First-principles data

When a surface O atom (bonded to H and 2 Al, and to Ga of the adsorbate; donating 2 H bonds to O; 0.1 Å above the adsorbate-free surface's top heavy atom) beside intact adsorbed GaMe3 on hydroxylated α-Al2O3(0001), with 15.3 bridging OH per nm² (coverage 0.73 per nm²) is calculated with r2SCAN on r2SCAN+rVV10 geometries, the Bader charge of O (ground state) is -1.48 e and the Bader charge of O (with the core hole, counting its charge) is -1.10 e.
When an O atom (in C6H17HfN2O; bonded to H and Hf; accepting an H bond from O) of the adsorbed product of the step O-Hf(NEtMe)3* + H2O → O-Hf(NEtMe)2(OH)* + HNEtMe (earlier: Hf(NEtMe)4 binds at O-H and loses NEtMe as HNEtMe) on low-cristobalite SiO2 (101) facet terminated by single silanols at 4.9/nm² (θ = 0.61 nm⁻²) is calculated with r2SCAN on r2SCAN+rVV10 geometries (remark: the product may have lower forms), the Bader charge of O (ground state) is -1.30 e, the Bader charge of O (with the core hole, counting its charge) is -0.78 e and the adsorbate's gain of Bader electrons with the core hole (which overstates the charge transfer) is 0.13.
When an Al-on-Ga substitution adjacent to a Si-on-Ga substitution in InGaZnO4 (IGZO) in P2/m (row-ordered Ga/Zn, charge state +1) is calculated with r²SCAN, the Bader charge of O (one atom 3.3 Å from the defect's centre) is -1.49 e, the Bader charge of O (one atom 3.4 Å from the defect's centre) is -1.43 e, the Bader charge of O (one atom 3.5 Å from the defect's centre) is -1.29 e, the Bader charge of Ga (mean over 4 atoms 3.6 Å from the defect's centre) is 1.93 e and the Bader charge of Zn (mean over 2 atoms 4.3 Å from the defect's centre) is 1.34 e.
We ran r²SCAN on Mg on Hf's site next to interstitial H in HfZrO4 in Pc (polar orthorhombic phase, Hf and Zr in alternate (001) planes, charge -1) and found that its Bader charge of O (one atom 1.2 Å from the defect's centre) is -1.38 e, its Bader charge of O (one atom 1.8 Å from the defect's centre) is -1.34 e, its Bader charge of O (one atom 2.0 Å from the defect's centre) is -1.34 e, its Bader charge of O (one atom 2.8 Å from the defect's centre) is -1.36 e, its Bader charge of O (mean over 2 atoms 2.9 Å from the defect's centre) is -1.35 e and its Bader charge of O (one atom 3.0 Å from the defect's centre) is -1.36 e.